Task: estimate the HSE06//r²SCAN+rVV10 result for the removal of one surface atom as SnF4(g) on fluorine-covered rutile SnO2(110) carrying 4.7 terminally bound and 4.7 bridge-bonded F per nm², onto which 1.6 HF per nm² have been adsorbed (surface area of 1.29 nm² per cell) (remark: not checked against measurements; an upper bound; sensitive to the slab's thickness).
Answer: energy of removal at the most favourable site found, using surface ligands where any are needed 3.10 eV

Q: What does ωB97M-V//PBE0-D3(BJ) give for the gas-phase reaction Si(NMe2)3(StBu) → Si(NMe2)3 + StBu (remark: not checked against measurements)?
A: The bond dissociation enthalpy (BDE) at 298 K is 387.4 kJ/mol, the ΔG (298 K, 1 bar) is 322 kJ/mol, the ΔG (500 K, 1 bar) is 277 kJ/mol and the ΔG (700 K, 1 bar) is 233 kJ/mol.

Q: What does PBEsol give for a Rh self-adatom on Rh(111) with 25 at.% Sn in the outermost layer (remark: the same calculation in r2SCAN+rVV10 missed its lab check on metal adatoms; the added element's arrangement is assumed)?
A: The atomic adsorption energy with respect to the isolated atom (negative means binding) is -4.727 eV.

Task: estimate the LAK on r²SCAN geometries result for a Zn atom (bonded to 4 O; 3.96 Å from the defect) at interstitial H (charge -1; as H on metal; nearest metals Ga at 1.6 Å, Zn at 1.8 Å, Ga at 3.0 Å, Ga at 3.3 Å and Zn at 3.4 Å) in amorphous In-Ga-Zn oxide (In:Ga:Zn = 1:3:2) (remark: such values missed their lab check; a learned potential made the glass; usually not the lowest form at this charge).
Answer: C_Q (e²qQ/h) of ⁶⁷Zn 52.4 MHz

Task: estimate the ωB97M-V//ωB97X-D3(BJ) result for the gas-phase reaction e + HfCl3(NH3) → HfCl2(NH3) + Cl⁺ + 2e (remark: not checked against measurements; spin-contaminated).
Answer: thermochemical threshold at 0 K 18.30 eV

Task: estimate the transition-state theory on rev-vdW-DF2//r²SCAN+rVV10 result for the reaction SiCl2(g) + H* → SiHCl2* (insertion in a surface bond) at a surface Si atom on H-terminated Si(001)-(2×1) (A = 2.36 nm² per surface cell) (remark: not checked against measurements).
Answer: common logarithm of the barrier-crossing frequency per free site, in s⁻¹, from the gas at 1 Torr and 400 °C 0.2, common logarithm of the barrier-crossing frequency per free site, in s⁻¹, from the gas at 1 Torr and 600 °C 0.6, common logarithm of the barrier-crossing frequency per free site, in s⁻¹, from the gas at 1 Torr and 800 °C 0.8, common logarithm of the barrier-crossing frequency per free site, in s⁻¹, from the gas at 1 Torr and 1000 °C 1.0, lg(k/s⁻¹), adsorbed state → TS, at 400 °C 7.6 and lg(k/s⁻¹), adsorbed state → TS, at 600 °C 8.7

Q: What does r²SCAN+rVV10 on rescaled rev-vdW-DF2 geometries give for one Br atom filling a single Ru vacancy 1.3 Å beneath the Al-terminated (100) facet of RuAl (remark: the same calculation in rev-vdW-DF2 missed its lab check on pure metals; metastable, as the impurity lies over 1 eV lower away from the site)?
A: The reaction energy for substituting Br for Ru, consuming HBr(g) and yielding ½ H2(g) and Ru(s) is 4.68 eV and the E_segr from a like site at 4.3 Å depth to this site (negative if exothermic) is 0.78 eV.

Task: estimate the HSE06+rVV10 on r²SCAN+rVV10 geometries result for one vanadium atom on an unsupported 1H-MoS2 monolayer with a pair of sulfur vacancies stacked directly above one another in the two faces (remark: not checked against measurements).
Answer: barrier to cross the sheet from its landing position 3.02 eV

Task: estimate the transition-state theory with Eckart tunneling on r²SCAN-D4//ωB97X-D3(BJ) result for the gas-phase ligand-exchange pathway from Cu(acac)2 + Zn(C2H5)2 to Cu(C2H5)(acac) + Zn(C2H5)(acac) (acac: acetylacetonate) (remark: not checked against measurements; overstated, as the saddle lies below the reactants).
Answer: log10 k_HPL at 100 °C (k in cm³/molecule/s) -13.2, log10 k_HPL at 200 °C (k in cm³/molecule/s) -13.8, log10 k_HPL at 300 °C (k in cm³/molecule/s) -14.2 and log10 k_HPL at 400 °C (k in cm³/molecule/s) -14.4

Q: What does r²SCAN ΔSCF on r²SCAN+rVV10 geometries give for an O atom (bonded to 3 Ru of the surface) of reacted N2O (split into N2 (on Ru) and O (on Ru)) on adsorbate-free Ru (0001) facet (θ = 0.99 nm⁻²) (remark: not checked against measurements; other products may be lower)?
A: The ΔBE(O 1s) vs. O bonded to N in N2O(g) (adsorbate-free surface work function Φ added) is -6.41 eV, the initial-state part of BE(O 1s) + Φ(adsorbate-free surface) − BE(1s of N-bonded O in N2O gas) is -0.83 eV and the final-state contribution to the O 1s core-level shift relative to O bonded to N in gas-phase N2O, with the work function of the adsorbate-free surface added is -5.58 eV.

Q: What does r²SCAN with semicore states give for an O atom (bonded to 1 In and 2 Ga at 1.85 to 2.24 Å) in amorphous In-Ga-Zn oxide (In:Ga:Zn = 2:1:1) (defect-free, quenched sample 6) (remark: such values missed their lab check; a learned potential made the glass)?
A: The C_Q(¹⁷O) is 5.46 MHz.

Task: estimate the HISS result for Mn substituting for Si (Mn_Si) in 4H-SiC (hexagonal Si site, spin moment 4 μB in charge state -1 and 5 μB in charge state -2) (remark: such values missed their lab check).
Answer: emission FWHM at 0 K for electron capture in charge state -1 0.43 eV and full width at half maximum of the emission band at 0 K for hole capture at charge -2 0.40 eV